Simulation summary

## zinc blende GaN with Mg on 8.33% of the cation sites and Zr on 8.33% of the cation sites, stress-free, one quasi-random Ga40Mg4Zr4N48 cell
GGA-PBEsol results
remark: the same calculation in HSE06 missed its lab check
theoretical energy gap (counting any defect levels): 1.60 eV